Calculated properties

Compound & Space group & Functional & Remark & ΔE_mix vs. P-1 FePt3Ni2 and P-1 FeCo3Ni2 [meV per atom] \\
\hline
Fe2Co3Pt3Ni4 & P-1 & HSE & doubtful: it includes the strain energy of another functional's geometry & -17.58 \\